Relaxed structures from a DFT study of an O vacancy near the interface of amorphous Al2O3 on monolayer WSe2

They can include metastable forms and reference structures, such as a clean host or a free molecule. Learned potentials proposed many of the starting structures, and made any amorphous part.

A periodic cell (Al64H8O99Se32W16, charge +2), relaxed in HSE06+D3(BJ):
219
Lattice="13.1978 0 0 0 11.4296 0 0 0 19.3007" pbc="T T T"
Se 0.497 1.03 1.642
Se 3.803 1.035 1.605
Se 7.104 1.043 1.63
Se 2.147 3.88 1.632
Se 5.455 3.874 1.636
Se 0.479 6.731 1.634
Se 3.802 6.715 1.59
Se 7.105 6.723 1.623
Se 2.141 9.595 1.587
Se 5.453 9.604 1.587
Se 8.748 9.612 1.62
Se 12.038 9.612 1.619
Se 10.395 1.04 1.687
Se 8.735 3.896 1.694
Se 12.03 3.897 1.679
Se 10.391 6.755 1.712
W 3.802 8.63 3.224
W 2.164 0.071 3.252
W 5.446 0.075 3.259
W 8.727 0.071 3.295
W 12.062 0.068 3.293
W 0.5 2.942 3.301
W 3.795 2.927 3.281
W 7.09 2.927 3.312
W 10.395 2.949 3.341
W 2.156 5.788 3.265
W 5.444 5.788 3.275
W 8.725 5.794 3.329
W 12.052 5.786 3.327
W 7.088 8.642 3.251
W 0.493 8.653 3.257
W 10.397 8.682 3.295
Se 0.53 1.022 4.918
Se 3.799 1.015 4.921
Se 7.074 1.014 4.947
Se 2.157 3.893 4.943
Se 5.431 3.888 4.945
Se 3.795 6.748 4.907
Se 0.523 6.756 4.921
Se 7.066 6.765 4.941
Se 2.173 9.579 4.875
Se 5.426 9.588 4.891
Se 8.71 9.587 4.916
Se 12.065 9.604 4.939
Se 10.4 1.004 4.954
Se 8.724 3.885 4.984
Se 12.061 3.888 4.985
Se 10.392 6.774 4.956
H 1.443 7.493 7.035
H 1.809 11.037 7.091
H 9.597 6.179 7.411
O 12.392 0.536 7.694
H 7.463 8.469 7.712
O 9.735 10.21 7.73
O 6.987 9.307 7.803
O 1.543 10.493 7.836
O 9.507 5.392 7.949
Al 10.661 0.339 7.964
O 1.432 2.202 8.001
O 1.372 7.57 7.996
O 6.909 6.07 8.148
O 4.261 7.451 8.116
O 9.148 1.073 8.211
O 6.662 0.411 8.332
O 7.129 3.34 8.308
O 12.18 8.909 8.312
O 4.319 1.878 8.414
O 11.696 3.181 8.351
O 12.09 5.947 8.351
Al 8.068 10.833 8.369
Al 12.997 2.12 8.491
O 4.432 4.664 8.515
Al 5.349 8.881 8.501
O 4.262 10.254 8.626
Al 13.057 10.487 8.55
Al 5.429 3.235 8.675
Al 12.915 7.337 8.721
Al 10.97 4.691 8.82
Al 7.99 4.912 8.808
Al 5.401 6.247 8.881
Al 5.096 0.36 8.987
Al 2.773 7.285 9.04
Al 10.604 9.374 8.997
Al 2.663 1.963 9.121
Al 8.325 2.289 9.082
Al 2.493 10.241 9.377
O 9.372 3.656 9.537
O 11.37 10.943 9.608
O 2.347 5.794 9.847
O 5.951 7.957 9.837
O 9.845 8.162 9.907
O 0.748 10.035 10.02
O 2.743 0.429 10.053
O 8.421 10.41 10.102
Al 3.636 4.56 10.158
O 2.912 8.628 10.216
O 13.128 1.669 10.29
O 2.519 3.132 10.503
O 5.361 3.295 10.497
O 0.147 7.365 10.479
O 7.834 1.67 10.625
O 4.949 5.834 10.63
O 5.15 0.56 10.734
O 7.656 4.963 10.661
O 10.7 5.455 10.671
Al 11.95 0.537 11.027
Al 1.037 5.895 11.092
Al 8.579 8.901 11.126
Al 9.298 4.384 11.224
O 0.11 4.368 11.271
Al 10.746 7.227 11.293
Al 8.624 0.207 11.428
Al 0.038 9.142 11.384
Al 6.236 1.738 11.477
Al 0.922 2.699 11.525
Al 6.069 4.671 11.536
Al 5.78 7.593 11.505
Al 3.584 0.562 11.677
O 10.324 0.865 11.673
O 11.518 8.841 11.758
O 9.127 7.402 11.989
Al 3.036 8.645 11.997
O 6.944 8.85 12.03
O 10.508 3.418 12.18
Al 11.77 4.705 12.157
O 12.722 10.847 12.219
O 3.642 10.309 12.42
O 7.132 0.376 12.526
O 2.04 6.061 12.47
O 9.122 10.035 12.492
O 1.936 0.997 12.553
O 6.655 3.189 12.589
O 6.454 6.277 12.632
O 11.718 6.458 12.641
O 4.39 7.709 12.626
O 1.355 8.784 12.569
O 4.335 1.82 12.811
O 12.778 1.938 12.831
O 4.57 4.656 12.946
O 8.788 5.041 13.111
Al 8.118 6.673 13.135
Al 10.852 9.932 13.115
Al 10.607 1.866 13.22
O 1.771 3.449 13.319
Al 0.429 0.377 13.479
Al 2.818 4.92 13.498
Al 7.402 9.584 13.608
O 8.8 2.143 13.806
Al 7.963 3.683 13.781
O 12.31 4.385 13.826
Al 5.001 6.39 13.798
Al 5.265 3.085 13.866
Al 2.796 1.879 13.951
O 10.896 0.048 14.056
Al 7.565 0.927 14.111
Al 4.006 10.302 14.144
Al 0.171 3.058 14.209
Al 11.876 7.012 14.28
O 7.919 7.953 14.344
Al 1.243 8.848 14.322
O 11.04 8.631 14.403
O 5.651 9.911 14.604
O 0.529 10.423 14.72
O 6.61 4.227 14.777
O 3.502 5.95 14.796
O 2.95 9.014 14.845
O 8.004 10.814 14.775
O 3.401 0.374 14.888
O 1.036 1.641 14.919
O 6.203 1.728 14.895
O 11.172 2.31 14.928
O 3.769 3.125 14.921
O 0.291 7.499 14.966
Al 11.308 4.094 15.295
O 5.779 6.877 15.403
O 11.129 5.94 15.486
Al 10.752 0.594 15.75
O 13.012 3.58 16.025
O 9.588 4.12 16.006
Al 7.585 7.596 16.063
Al 10.638 8.87 16.146
Al 4.347 6.283 16.32
O 9.107 1.158 16.418
Al 5.841 10.104 16.383
Al 6.697 4.639 16.464
O 10.016 10.419 16.52
Al 8.328 10.863 16.52
O 12.324 0.46 16.642
Al 9.672 5.903 16.588
O 9.456 7.665 16.573
Al 0.258 10.449 16.561
Al 3.289 0.432 16.658
Al 0.383 1.733 16.683
Al 6.135 1.705 16.665
Al 3.791 3.47 16.651
O 7.826 5.924 16.737
Al 3.096 8.873 16.667
Al 0.235 7.645 16.806
O 7.239 9.165 16.803
O 12.228 8.963 16.902
Al 8.995 2.775 17.002
O 5.008 4.733 16.961
O 1.4 9.037 16.991
O 4.149 10.3 16.961
O 6.688 0.109 17.052
O 1.595 0.384 17.131
O 4.386 1.82 17.14
O 2.355 4.147 17.128
O 7.214 3.048 17.175
Al 0.705 4.461 17.338
O 3.756 7.485 17.331
O 0.277 6.108 17.53
O 0.331 2.812 18.176
O 10.388 5.425 18.189
O 10.083 2.997 18.331
H 10.344 4.426 18.445
H 10.279 2.35 19.013
H 0.735 2.519 18.998
H 10.468 6.005 18.963

A periodic cell (Al64H8O99Se32W16, charge +1, net moment 1 μB), relaxed in HSE06+D3(BJ):
219
Lattice="13.1978 0 0 0 11.4296 0 0 0 19.3007" pbc="T T T"
Se 3.959 0.889 1.607
Se 7.272 0.896 1.622
Se 2.301 3.735 1.623
Se 5.618 3.731 1.624
Se 0.642 6.597 1.639
Se 3.962 6.575 1.587
Se 7.275 6.581 1.609
Se 2.3 9.459 1.593
Se 5.612 9.461 1.582
Se 8.92 9.465 1.616
Se 12.2 9.473 1.631
Se 0.663 0.88 1.651
Se 10.562 0.899 1.664
Se 8.909 3.751 1.668
Se 12.189 3.774 1.701
Se 10.559 6.617 1.67
W 3.961 8.49 3.225
W 7.252 8.499 3.242
W 0.67 2.795 3.304
W 3.957 2.788 3.273
W 7.258 2.788 3.297
W 10.549 2.797 3.329
W 2.321 5.642 3.264
W 5.611 5.645 3.262
W 8.905 5.655 3.306
W 12.203 5.668 3.326
W 0.662 8.515 3.267
W 10.558 8.521 3.296
W 2.326 11.356 3.265
W 5.61 11.362 3.254
W 8.9 11.359 3.288
W 12.216 11.363 3.303
Se 0.689 0.881 4.929
Se 3.97 0.879 4.92
Se 7.242 0.874 4.933
Se 5.598 3.747 4.931
Se 2.325 3.75 4.942
Se 0.689 6.612 4.921
Se 3.966 6.602 4.901
Se 7.238 6.617 4.923
Se 2.34 9.438 4.892
Se 5.589 9.445 4.882
Se 8.873 9.44 4.91
Se 12.222 9.459 4.941
Se 10.547 0.87 4.957
Se 8.888 3.748 4.968
Se 12.217 3.749 4.972
Se 10.547 6.628 4.962
H 1.365 7.453 7.03
H 1.737 11.075 7.076
H 9.535 6.224 7.414
O 12.35 0.6 7.702
H 7.422 8.54 7.727
O 9.684 10.276 7.75
O 6.941 9.374 7.822
O 1.487 10.537 7.831
Al 10.615 0.406 7.964
O 1.381 2.277 8.007
O 9.444 5.441 7.955
O 1.301 7.611 7.984
O 4.206 7.508 8.118
O 9.101 1.141 8.214
O 6.852 6.131 8.166
O 6.613 0.483 8.348
O 7.072 3.4 8.324
O 12.116 8.972 8.341
O 4.268 1.942 8.427
O 11.636 3.239 8.368
O 12.022 6.005 8.368
Al 8.018 10.902 8.378
Al 12.947 2.186 8.501
O 4.379 4.722 8.537
Al 5.297 8.938 8.506
O 4.218 10.317 8.628
Al 13.001 10.55 8.563
Al 5.377 3.294 8.699
Al 12.849 7.396 8.729
Al 10.903 4.745 8.841
Al 7.931 4.97 8.827
Al 5.343 6.306 8.898
Al 5.045 0.425 9.004
Al 2.708 7.344 9.029
Al 10.544 9.451 9.034
Al 2.609 2.03 9.13
Al 8.267 2.346 9.095
Al 2.442 10.305 9.371
O 9.31 3.715 9.555
O 11.324 11.019 9.62
O 2.294 5.857 9.846
O 5.888 8.014 9.846
O 9.767 8.225 9.916
O 0.702 10.099 10.025
O 2.7 0.489 10.05
O 8.362 10.475 10.111
Al 3.581 4.626 10.183
O 2.859 8.688 10.201
O 13.09 1.736 10.293
O 2.467 3.197 10.511
O 5.311 3.35 10.521
O 0.101 7.426 10.478
O 7.775 1.733 10.641
O 5.1 0.628 10.749
O 7.592 5.022 10.675
O 10.623 5.518 10.68
O 4.899 5.89 10.651
Al 11.905 0.623 11.051
Al 0.977 5.951 11.088
Al 8.512 8.963 11.141
O 0.035 4.434 11.256
Al 9.226 4.438 11.252
Al 10.668 7.283 11.3
Al 8.563 0.268 11.442
Al 13.179 9.196 11.38
Al 6.183 1.805 11.509
Al 0.869 2.783 11.544
Al 5.724 7.637 11.514
Al 6.016 4.718 11.568
Al 3.531 0.618 11.687
O 10.262 0.93 11.666
O 11.457 8.892 11.744
O 9.056 7.462 12.007
Al 2.993 8.707 11.982
O 6.88 8.905 12.04
O 10.454 3.48 12.184
Al 11.71 4.769 12.168
O 12.652 10.888 12.223
O 3.607 10.358 12.414
O 7.075 0.439 12.543
O 1.975 6.087 12.466
O 1.313 8.832 12.549
O 9.068 10.096 12.492
O 1.885 1.01 12.554
O 6.599 3.254 12.635
O 6.389 6.324 12.649
O 11.647 6.519 12.644
O 4.331 7.76 12.622
O 4.269 1.875 12.833
O 12.705 1.961 12.801
O 4.492 4.697 12.969
O 8.713 5.091 13.12
Al 10.8 10.001 13.107
Al 10.53 1.925 13.215
Al 8.053 6.723 13.154
O 1.672 3.466 13.277
Al 0.381 0.413 13.476
Al 2.715 4.947 13.526
Al 7.321 9.623 13.633
O 8.745 2.202 13.802
O 12.259 4.447 13.833
Al 4.928 6.425 13.799
Al 5.191 3.14 13.9
Al 7.919 3.753 13.877
O 10.821 0.119 14.047
Al 2.705 1.916 13.955
Al 7.519 0.984 14.13
Al 3.959 10.348 14.141
Al 0.02 3.044 14.224
Al 11.8 7.079 14.28
Al 1.208 8.89 14.301
O 7.819 7.99 14.364
O 10.973 8.701 14.397
O 5.602 9.95 14.604
O 0.499 10.459 14.689
O 6.516 4.275 14.833
O 3.42 6.043 14.762
O 2.912 9.051 14.832
O 7.944 10.857 14.781
O 3.354 0.411 14.892
O 0.984 1.679 14.898
O 6.149 1.779 14.913
O 11.161 2.393 14.891
O 3.649 3.176 14.939
O 0.229 7.561 14.935
Al 11.229 4.181 15.308
O 5.706 6.851 15.441
O 11.068 6.01 15.49
Al 10.738 0.665 15.745
O 9.453 4.178 15.907
O 12.925 3.654 16.066
Al 7.543 7.627 16.102
Al 10.573 8.927 16.148
Al 4.232 6.299 16.308
O 9.054 1.231 16.364
Al 5.811 10.157 16.385
O 12.337 0.539 16.539
Al 6.562 4.704 16.525
O 9.381 7.717 16.54
Al 0.231 10.537 16.528
O 9.979 10.489 16.534
Al 8.297 10.943 16.518
Al 3.257 0.445 16.666
Al 6.095 1.767 16.686
Al 3.56 3.399 16.694
Al 9.627 5.947 16.677
Al 3.051 8.907 16.655
Al 0.494 1.848 16.752
Al 0.973 4.742 16.766
O 7.738 5.963 16.827
Al 0.193 7.736 16.767
O 7.184 9.204 16.817
O 12.173 9.02 16.886
Al 8.977 2.842 17.004
O 4.784 4.707 16.986
O 1.356 9.099 16.957
O 4.119 10.316 16.959
O 6.654 0.164 17.057
O 1.571 0.374 17.131
O 4.348 1.824 17.145
O 7.164 3.112 17.213
O 1.889 3.224 17.248
O 3.66 7.5 17.335
O 0.322 6.178 17.463
O 10.225 2.873 18.221
O 10.447 5.479 18.154
H 11.346 5.808 18.238
H 11.76 2.38 18.297
O 12.763 2.237 18.353
H 10.394 3.828 18.409
H 13.1 2.849 19.015

A periodic cell (Al64H8O99Se32W16), relaxed in HSE06+D3(BJ):
219
Lattice="13.1978 0 0 0 11.4296 0 0 0 19.3007" pbc="T T T"
Se 0.698 0.941 1.64
Se 3.988 0.951 1.595
Se 7.303 0.96 1.604
Se 10.597 0.96 1.645
Se 2.332 3.796 1.608
Se 5.647 3.794 1.609
Se 3.993 6.637 1.574
Se 7.307 6.644 1.593
Se 0.674 6.658 1.623
Se 2.331 9.522 1.581
Se 5.643 9.524 1.566
Se 8.953 9.525 1.599
Se 12.233 9.534 1.617
Se 8.941 3.815 1.652
Se 12.224 3.835 1.683
Se 10.592 6.678 1.651
W 5.644 5.708 3.248
W 3.993 8.553 3.211
W 7.284 8.562 3.226
W 5.642 11.425 3.238
W 0.701 2.856 3.291
W 3.988 2.851 3.26
W 7.289 2.851 3.28
W 10.581 2.858 3.309
W 2.352 5.703 3.251
W 8.938 5.718 3.29
W 12.234 5.728 3.311
W 0.694 8.576 3.256
W 10.59 8.581 3.28
W 2.357 11.417 3.256
W 8.933 11.422 3.268
W 12.248 11.424 3.288
Se 0.717 0.942 4.92
Se 4.004 0.941 4.908
Se 7.276 0.937 4.916
Se 10.578 0.932 4.938
Se 2.355 3.811 4.929
Se 5.631 3.81 4.917
Se 0.72 6.673 4.909
Se 3.999 6.665 4.888
Se 7.272 6.681 4.908
Se 10.579 6.688 4.949
Se 2.373 9.497 4.881
Se 5.623 9.509 4.865
Se 8.905 9.506 4.893
Se 12.252 9.521 4.928
Se 8.921 3.809 4.95
Se 12.246 3.81 4.957
H 1.415 7.329 7.11
H 1.731 11.075 7.071
H 9.529 6.231 7.445
O 12.353 0.593 7.709
H 7.415 8.516 7.724
O 6.939 9.355 7.792
O 9.704 10.264 7.761
O 1.485 10.513 7.809
Al 10.626 0.397 8.026
O 1.383 2.274 8.003
O 9.435 5.426 7.953
O 6.838 6.09 8.14
O 1.33 7.5 8.059
O 9.101 1.125 8.205
O 4.195 7.491 8.163
O 6.62 0.461 8.317
O 7.044 3.378 8.324
O 12.131 8.951 8.346
O 4.268 1.943 8.415
O 11.638 3.23 8.362
O 12.002 6.002 8.364
Al 8.023 10.877 8.369
Al 12.953 2.182 8.514
Al 5.297 8.928 8.513
O 4.331 4.729 8.597
O 4.223 10.313 8.598
Al 13.007 10.537 8.562
Al 5.348 3.31 8.719
Al 10.896 4.732 8.844
Al 7.923 4.942 8.823
Al 12.852 7.37 8.765
Al 5.347 6.288 8.905
Al 5.052 0.422 8.978
Al 10.56 9.435 9.046
Al 2.612 2.038 9.132
Al 8.239 2.315 9.085
Al 2.73 7.298 9.137
Al 2.448 10.297 9.354
O 9.295 3.682 9.532
O 11.339 11.009 9.636
O 5.941 8.025 9.834
O 9.78 8.207 9.918
O 2.699 0.481 10.031
O 0.713 10.077 10.007
O 2.359 5.886 10.11
O 8.357 10.446 10.099
O 2.883 8.712 10.21
O 13.099 1.747 10.3
Al 3.646 4.596 10.331
O 2.475 3.179 10.522
O 5.296 3.359 10.535
O 0.08 7.419 10.511
O 7.758 1.692 10.626
O 5.099 0.618 10.72
O 7.601 4.999 10.667
O 10.611 5.489 10.672
O 4.974 5.912 10.651
Al 11.927 0.641 11.095
Al 8.487 8.936 11.135
Al 9.216 4.402 11.239
Al 0.941 5.977 11.239
O 0.018 4.433 11.264
Al 10.666 7.262 11.306
Al 8.551 0.237 11.438
Al 13.175 9.215 11.386
Al 6.173 1.776 11.525
Al 5.731 7.611 11.499
Al 0.897 2.805 11.554
Al 6.051 4.709 11.612
Al 3.531 0.621 11.671
O 10.251 0.888 11.662
O 11.456 8.875 11.774
O 9.047 7.44 11.996
Al 3.013 8.743 11.986
O 6.86 8.905 12.038
O 10.429 3.431 12.156
Al 11.68 4.728 12.165
O 12.695 10.874 12.2
O 3.637 10.372 12.414
O 7.062 0.399 12.534
O 1.885 1.011 12.541
O 1.331 8.883 12.529
O 9.046 10.065 12.486
O 6.662 3.195 12.622
O 6.428 6.352 12.642
O 4.3 7.712 12.573
O 11.614 6.478 12.652
O 4.29 1.864 12.796
O 12.638 1.897 12.799
O 1.664 6.185 12.761
O 4.655 4.67 12.89
O 8.724 5.065 13.127
Al 10.751 9.94 13.132
Al 10.519 1.875 13.21
O 1.597 3.443 13.249
Al 8.07 6.705 13.172
Al 0.392 0.394 13.475
Al 7.308 9.598 13.633
Al 4.877 6.307 13.703
O 8.745 2.147 13.803
O 12.186 4.379 13.835
Al 2.701 1.962 13.92
Al 5.182 3.17 13.856
Al 7.938 3.71 13.875
O 10.807 0.05 14.052
Al 7.495 0.955 14.12
Al 2.032 5.154 14.101
Al 3.953 10.361 14.146
Al 13.191 3.006 14.213
Al 11.775 7.038 14.29
Al 1.193 8.881 14.275
O 7.857 7.987 14.368
O 10.928 8.647 14.414
O 5.587 9.927 14.608
O 0.485 10.443 14.693
O 6.546 4.228 14.834
O 3.468 6.045 14.766
O 2.896 9.051 14.815
O 7.929 10.833 14.78
O 3.333 0.418 14.873
O 0.957 1.651 14.886
O 6.136 1.745 14.906
O 11.094 2.326 14.888
O 3.681 3.136 14.926
O 0.19 7.584 14.923
Al 11.181 4.106 15.321
O 5.774 6.807 15.408
O 11.049 5.957 15.496
Al 10.716 0.63 15.743
O 9.423 4.134 15.926
O 12.804 3.542 16.105
Al 7.52 7.584 16.09
Al 10.556 8.888 16.167
Al 4.314 6.325 16.276
O 9.033 1.19 16.389
Al 0.918 4.753 16.443
Al 5.792 10.128 16.386
Al 6.559 4.673 16.515
O 9.956 10.45 16.544
Al 0.221 10.529 16.527
Al 8.276 10.911 16.517
Al 3.233 0.447 16.642
O 12.313 0.518 16.558
O 9.367 7.677 16.566
Al 3.039 8.898 16.633
Al 6.075 1.735 16.67
Al 0.46 1.862 16.734
Al 3.562 3.377 16.659
Al 9.617 5.91 16.695
Al 0.188 7.716 16.757
O 7.161 9.167 16.816
O 7.734 5.926 16.86
O 12.16 8.993 16.9
O 4.095 10.315 16.943
Al 8.948 2.8 17.024
O 4.769 4.704 16.967
O 1.349 9.086 16.964
O 6.633 0.132 17.063
O 1.553 0.384 17.127
O 4.333 1.806 17.153
O 7.136 3.077 17.227
O 1.88 3.302 17.156
O 3.707 7.511 17.305
O 0.365 6.134 17.376
O 10.189 2.842 18.247
O 10.467 5.453 18.166
H 11.39 5.726 18.175
H 11.797 2.345 18.318
O 12.793 2.221 18.393
H 10.374 3.796 18.416
H 13.119 2.978 18.892

A periodic cell (Al64H8O99Se32W16), relaxed in HSE06+D3(BJ):
219
Lattice="13.1978 0 0 0 11.4296 0 0 0 19.3007" pbc="T T T"
Se 0.639 0.928 1.622
Se 3.933 0.937 1.584
Se 7.243 0.943 1.595
Se 10.535 0.946 1.629
Se 2.276 3.785 1.599
Se 5.589 3.78 1.597
Se 8.881 3.798 1.635
Se 0.618 6.645 1.611
Se 3.936 6.625 1.565
Se 7.245 6.63 1.585
Se 10.53 6.66 1.632
Se 2.276 9.506 1.571
Se 5.585 9.508 1.561
Se 8.891 9.51 1.589
Se 12.174 9.518 1.601
Se 12.166 3.819 1.667
W 2.294 5.69 3.241
W 5.584 5.691 3.24
W 3.936 8.538 3.205
W 7.226 8.546 3.22
W 0.635 8.562 3.241
W 2.298 11.405 3.241
W 5.584 11.409 3.232
W 0.643 2.842 3.276
W 3.931 2.836 3.25
W 7.231 2.836 3.267
W 10.522 2.843 3.294
W 8.879 5.702 3.276
W 12.174 5.714 3.293
W 10.531 8.564 3.265
W 8.875 11.407 3.258
W 12.189 11.411 3.271
Se 0.658 0.928 4.904
Se 3.943 0.927 4.897
Se 7.219 0.923 4.907
Se 10.524 0.919 4.925
Se 2.296 3.797 4.917
Se 5.575 3.793 4.908
Se 8.864 3.794 4.937
Se 12.187 3.796 4.941
Se 3.939 6.649 4.88
Se 0.657 6.659 4.895
Se 7.214 6.662 4.9
Se 10.52 6.672 4.933
Se 2.311 9.486 4.87
Se 5.567 9.494 4.864
Se 8.851 9.491 4.885
Se 12.191 9.507 4.911
H 1.387 7.49 7.026
H 1.747 11.088 7.115
H 9.541 6.2 7.452
O 12.355 0.589 7.714
H 7.426 8.476 7.794
O 6.958 9.323 7.839
O 9.704 10.268 7.762
O 1.495 10.523 7.849
Al 10.626 0.396 8.015
O 1.394 2.254 8.011
O 9.453 5.405 7.976
O 1.318 7.606 7.983
O 4.232 7.497 8.129
O 9.108 1.136 8.218
O 6.885 6.137 8.208
O 6.607 0.426 8.313
O 7.092 3.389 8.346
O 4.284 1.933 8.425
O 11.649 3.227 8.394
O 12.022 5.994 8.382
O 12.128 8.964 8.355
Al 8.027 10.874 8.384
Al 12.962 2.173 8.519
O 4.415 4.727 8.53
Al 5.311 8.924 8.538
O 4.223 10.297 8.644
Al 13.012 10.543 8.585
Al 5.392 3.29 8.711
Al 12.863 7.383 8.729
Al 10.908 4.73 8.882
Al 7.944 4.96 8.877
Al 5.37 6.301 8.939
Al 5.056 0.41 9.007
Al 2.729 7.319 9.03
Al 2.625 2.018 9.139
Al 8.295 2.343 9.119
Al 10.553 9.437 9.056
Al 2.455 10.28 9.397
O 9.324 3.701 9.605
O 11.335 11.013 9.639
O 2.312 5.811 9.798
O 5.888 8.004 9.883
O 9.765 8.2 9.909
O 0.713 10.087 10.047
O 2.712 0.475 10.052
O 8.385 10.46 10.111
Al 3.627 4.601 10.191
O 2.865 8.654 10.218
O 13.111 1.713 10.303
O 2.479 3.182 10.516
O 5.278 3.362 10.518
O 0.135 7.402 10.466
O 7.771 1.692 10.63
O 5.114 0.619 10.749
O 7.595 5.005 10.712
O 10.626 5.5 10.696
O 4.911 5.879 10.682
Al 1.006 5.911 11.045
Al 11.922 0.622 11.078
O 0.052 4.41 11.249
Al 8.522 8.954 11.154
Al 9.213 4.426 11.325
Al 10.669 7.267 11.3
Al 8.583 0.255 11.45
Al -0.001 9.159 11.386
Al 6.193 1.791 11.534
Al 0.899 2.752 11.569
Al 6.029 4.68 11.643
Al 5.734 7.617 11.558
Al 3.541 0.604 11.692
O 10.277 0.938 11.673
O 11.47 8.878 11.713
O 9.065 7.455 12.011
Al 3.001 8.655 12.01
O 6.897 8.91 12.047
O 10.474 3.479 12.219
Al 11.734 4.761 12.168
O 12.641 10.868 12.251
O 2.039 6.071 12.393
O 3.597 10.337 12.402
O 7.098 0.406 12.549
O 1.878 1.019 12.545
O 9.108 10.099 12.482
O 6.591 3.193 12.627
O 11.668 6.517 12.632
O 1.312 8.794 12.563
O 6.406 6.324 12.683
O 4.36 7.759 12.68
O 4.27 1.837 12.839
O 12.716 1.957 12.812
O 4.541 4.678 13.004
Al 10.845 10.02 13.094
Al 10.559 1.921 13.24
O 8.748 5.115 13.155
Al 8.06 6.74 13.177
O 1.698 3.474 13.292
Al 0.388 0.409 13.503
Al 2.779 4.944 13.466
Al 7.334 9.663 13.631
O 8.784 2.21 13.823
O 12.298 4.45 13.824
Al 5.267 3.117 13.925
Al 4.981 6.428 13.924
Al 2.741 1.899 13.962
O 10.844 0.136 14.059
Al 7.52 1.028 14.119
Al 3.971 10.328 14.127
Al 0.068 3.055 14.247
Al 8.204 3.843 14.215
Al 11.802 7.075 14.268
Al 1.212 8.861 14.319
O 7.862 8.041 14.359
O 11.01 8.715 14.383
O 5.616 9.943 14.598
O 3.405 6.059 14.722
O 0.502 10.431 14.688
O 6.584 4.229 14.837
O 2.925 9.028 14.804
O 7.957 10.897 14.779
O 3.345 0.371 14.891
O 0.993 1.653 14.9
O 6.135 1.746 14.929
O 11.211 2.405 14.923
O 0.229 7.519 14.939
O 3.669 3.133 14.955
Al 11.295 4.189 15.313
O 11.027 5.995 15.446
O 5.896 6.693 15.472
Al 10.749 0.682 15.765
O 9.373 4.137 15.752
O 13.013 3.721 16.042
Al 7.544 7.636 16.089
Al 10.591 8.958 16.131
O 9.077 1.253 16.391
Al 6.36 5.062 16.366
Al 5.83 10.177 16.38
O 12.354 0.504 16.54
Al 3.451 5.932 16.492
O 9.409 7.754 16.531
Al 0.245 10.491 16.526
O 9.988 10.508 16.533
Al 8.304 10.981 16.514
Al 3.087 8.846 16.615
Al 3.258 0.395 16.668
Al 6.09 1.812 16.709
Al 3.5 3.325 16.724
Al 9.627 5.995 16.66
Al 0.516 1.792 16.774
Al 0.178 7.688 16.776
O 7.197 9.217 16.812
Al 1.093 4.726 16.898
O 7.807 5.975 16.859
O 1.376 9.027 16.915
O 12.188 9.01 16.886
Al 8.879 2.874 17.01
O 4.697 4.661 16.98
O 4.132 10.268 16.951
O 6.66 0.183 17.063
O 1.57 0.28 17.136
O 4.331 1.765 17.165
O 7.131 3.138 17.226
O 1.836 3.023 17.3
O 3.667 7.427 17.271
O 0.191 6.13 17.492
H 11.476 5.738 18.027
O 10.541 5.483 18.062
H 11.681 2.402 18.239
O 10.187 2.952 18.164
O 12.679 2.231 18.321
H 10.386 3.906 18.34
H 13.013 2.873 18.955
